Calculated properties

Compound & System & Method & Remark & Total net spin on cadmium atoms [electrons] & Total net spin on gallium atoms [electrons] & Total net spin on nitrogen atoms [electrons] \\
\hline
GaN & cadmium–vacancy defect pair (CdGa–VN), q = +1, S = 1/2, approximate Cs symmetry & HSE06 & this charge is never the stable one & 0.17 & 0.46 & 0.37 \\